DFT results

crystal; space group; theory; remark; result
BaAg(SeO₄)₂; P1̄; r2SCAN; -; "G 21.1 GPa; E-modulus 54.9 GPa; lateral contraction ratio ν 0.30; ρ 4.99 g/cm^3; modulus of hydrostatic compression 43.0 GPa; universal anisotropic index 1.9"
RaHAt; P4/nmm; r²SCAN+rVV10; -; average volume per atom 32.3 Å^3/atom
Ba₃Rh₇In₂; R3̄m; r2SCAN; -; "unscreened intraband plasma energy 2.45 eV; smallest principal Drude plasma energy ħω_p 1.95 eV; lowest plasmon frequency 11.24 eV; LSPR quality factor −ε′/ε″ (λ = 633 nm) 0.30; solar absorptance α_s (opaque) 40 %; visible light transmission (VLT) through a 10 nm film 25 %"
Sc₂GaAlC; P4/mmm; r2SCAN; -; enthalpy of formation -0.62 eV per atom
K₅AuO₂I₂; Pbam; r²SCAN+rVV10 shifted to the HSE06 gap; -; "absorption threshold for vertical transitions at α = 1 μm⁻¹ 3.83 eV; computed absorption onset relative to the band gap 0.37 eV; absorption threshold for vertical transitions at α = 10 μm⁻¹ 4.54 eV; direct-transition absorption coefficient α(589 nm) 0.00 per μm; limiting efficiency of a 0.5-micrometre-thick solar cell based on the direct absorption spectrum 0.4 %"
pentlandite-type Co₈RhS₈; -; r2SCAN; metallic, and in good metals electrons carry most of the heat; "ratio of bulk to shear moduli (K/G) 1.64; speed of sound (longitudinal) 6.03 km/s; transverse wave speed c_T 3.50 km/s; v_m 3.88 km/s; T_D 480 K; minimum lattice thermal conductivity κ_min 1.2 W/(m·K)"
CaCu₃Al₂; P6/mmm; r2SCAN; -; "plasma energy 5.63 eV; root-mean-square Fermi velocity 7.53 ×10⁵ m/s; bulk resistivity × electron mean free path 12.7 ×10⁻¹⁶ Ω m²; minimum plasma frequency 4.99 eV; max. plasma freq. 6.75 eV; product of resistivity and electron mean free path along the most favourable axis 10.1 ×10⁻¹⁶ Ω m²"
TaPd6Ag; P4/mmm; r2SCAN; -; "abs. cross section per particle volume (small sphere in water, 400–700 nm) 9.8 μm²/μm³; abs. cross section per particle volume (small sphere in water, 700–1350 nm) 3.4 μm²/μm³"